First-principles data

Crystal & Case & Method & Wiberg bond index between Cu and the ligand's carbonyl O & Wiberg index of the copper–water bond \\
\hline
water-solvated [Cu(C₅H₇O₂)₂(H₂O)₂] complex & octahedral, doublet, ligand bound by 4 carbonyl O; ligand, in any protonation state: acetylacetonate & ωB97M-V/SMD//B3LYP-D4 with no outer waters & 0.21 & 0.05 \\